Calculated properties

Crystal & Symmetry & Functional & Lattice constant a [Å] & Lattice constant c [Å] & Density [g/cm³] & Mean distance to the nearest neighbour [Å] & experimental value \\
\hline
ThGeTe & I4/mmm & PBEsol & 4.171 & 18.11 & 9.115 & 3.064 & ThGeTe (tetragonal): density 8.97 g/cm³ (powder, X-ray density) \\